| crystal | case | method | remark | result |
|---|---|---|---|---|
| a-InGaZnO (In:Ga:Zn = 1:1:2) | O atom (bonded to 1 In, 1 Ga and 2 Zn; to 1 In, 1 Ga and 1 Zn without the defect; 3.54 Å from the defect) at an O vacancy holding one H (charge -1; as H on metal; the missing O was bonded to 2 In and 2 Zn; nearest metals Zn at 1.6 Å, In at 1.9 Å, Zn at 2.3 Å, In at 2.8 Å and Zn at 3.5 Å) | DFT-r2SCAN | not checked against measurements; a learned potential made the glass; metals trap two of the electrons, and in HSE06 such forms are almost never as stable as charge +1; without the cell's charged background, about 0.2 eV higher per unit of positive charge; with the core hole its sign may differ | initial-state O 1s binding-energy shift (relative to its element's mean in the defect-free film) -0.14 eV; initial-state O 1s binding-energy shift (relative to the same atom without the defect) 0.16 eV |
| conversion of SiI* to I* + Si* on a PtSi(011) slab with Si termination (bulk axes b < a < c) | - | harmonic transition-state theory on RPBE//rev-vdW-DF2 | - | log10 of the forward rate constant in s⁻¹ (200 °C) 10.9; log10 of the forward rate constant in s⁻¹ (300 °C) 11.2; log10 of the forward rate constant in s⁻¹ (400 °C) 11.4; log10 of the backward rate constant in s⁻¹ (300 °C, per site at unit coverages) 8.1 |